Computed values

Within r2SCAN, CsAg$_{2}$SbSe$_{4}$ (space group I222) is found to have a r2SCAN band gap without spin-orbit coupling of 0.73 eV.

phenakite-type LiGaSiO$_{4}$ was studied in r2SCAN, where its r2SCAN band gap without spin-orbit coupling equals 4.92 eV.

Li$_{2}$BaSe$_{2}$ (space group I4/mmm) was studied in r2SCAN, where its r2SCAN band gap without spin-orbit coupling equals 2.12 eV.

Within r2SCAN, Cs2LiRhBr6 (space group P-3m1) is found to have a r2SCAN band gap without spin-orbit coupling of 1.74 eV.

Ba$_{4}$AsPO (space group Cmcm) was studied in r2SCAN, where its r2SCAN band gap without spin-orbit coupling equals 0.96 eV.

Within r2SCAN, TlPaSe$_{3}$ (space group R-3) is found to have a r2SCAN band gap without spin-orbit coupling of 0.89 eV.

V$_{2}$Mo$_{2}$O$_{11}$ (space group R-3m) was studied in r2SCAN, where its r2SCAN band gap without spin-orbit coupling equals 0.96 eV.

Within r2SCAN, C$_{9}$H$_{15}$ClN$_{2}$O$_{3}$ (space group P2$_{1}$) is found to have a r2SCAN band gap without spin-orbit coupling of 3.85 eV.

Ba$_{5}$Al$_{2}$As$_{6}$ (space group Pbam) was studied in r2SCAN, where its r2SCAN band gap without spin-orbit coupling equals 0.38 eV.

Within r2SCAN, NaLi$_{2}$VS$_{4}$ (space group I-42m) is found to have a r2SCAN band gap without spin-orbit coupling of 1.68 eV.

Within r2SCAN, MgI$_{2}$ (space group R-3m) is found to have a r2SCAN band gap without spin-orbit coupling of 3.86 eV.

C$_{13}$H$_{8}$Cl$_{2}$O (space group C2/c) was studied in r2SCAN, where its r2SCAN band gap without spin-orbit coupling equals 2.94 eV.

Within r2SCAN, LiSr$_{3}$TaO$_{6}$ (space group R-3c) is found to have a r2SCAN band gap without spin-orbit coupling of 4.35 eV.

Within r2SCAN, C$_{15}$H$_{18}$BrNO$_{3}$ (space group P2$_{1}$) is found to have a r2SCAN band gap without spin-orbit coupling of 2.86 eV.

Cd$_{2}$(BO$_{3}$)F (space group Pnma) was studied in r2SCAN, where its r2SCAN band gap without spin-orbit coupling equals 2.31 eV.

Cs$_{2}$CeY$_{2}$S$_{6}$ (space group C2/m) was studied in r2SCAN, where its r2SCAN band gap without spin-orbit coupling equals 1.51 eV.

Within r2SCAN, Cs$_{2}$LiIrH$_{6}$ (space group P-3m1) is found to have a r2SCAN band gap without spin-orbit coupling of 3.50 eV.

Na$_{2}$AgPaSe$_{4}$ (space group P2/m) was studied in r2SCAN, where its r2SCAN band gap without spin-orbit coupling equals 0.57 eV.

Within r2SCAN, Rb4KH5 (space group Immm) is found to have a r2SCAN band gap without spin-orbit coupling of 3.37 eV.

Ba$_{7}$Ge(BO$_{3}$)$_{6}$ (space group R-3) was studied in r2SCAN, where its r2SCAN band gap without spin-orbit coupling equals 4.66 eV.

CuF (space group I4$_{1}$/amd) was studied in r2SCAN, where its r2SCAN band gap without spin-orbit coupling equals 1.32 eV.

AlOF (space group Pnma) was studied in r2SCAN, where its r2SCAN band gap without spin-orbit coupling equals 6.33 eV.

Within r2SCAN, Li$_{2}$SrSe$_{2}$ (space group P-3m1) is found to have a r2SCAN band gap without spin-orbit coupling of 3.41 eV.

Mg$_{2}$OS (space group Pmmn) was studied in r2SCAN, where its r2SCAN band gap without spin-orbit coupling equals 3.94 eV.

Within r2SCAN, Y$_{4}$C$_{2}$SeS (space group P-6m2) is found to have a r2SCAN band gap without spin-orbit coupling of 0.25 eV.

Within r2SCAN, FrKPo2 (space group P-6m2) is found to have a r2SCAN band gap without spin-orbit coupling of 0.26 eV.

SeF (space group P1) was studied in r2SCAN, where its r2SCAN band gap without spin-orbit coupling equals 1.42 eV.

Within r2SCAN, MgSe (space group R-3m) is found to have a r2SCAN band gap without spin-orbit coupling of 2.99 eV. As measured, MgSe (zincblende, F-43m) has a band gap of 4.0 eV.

CsBrF (space group I4/mmm) was studied in r2SCAN, where its r2SCAN band gap without spin-orbit coupling equals 2.88 eV.

TaMnIrAl (space group F-43m) was studied in r2SCAN, where its r2SCAN band gap without spin-orbit coupling equals 0.28 eV.

Within r2SCAN, Ba3TeO6 (space group P21/c) is found to have a r2SCAN band gap without spin-orbit coupling of 4.11 eV.

Within r2SCAN, Rb5VO4F2 (space group Amm2) is found to have a r2SCAN band gap without spin-orbit coupling of 4.23 eV.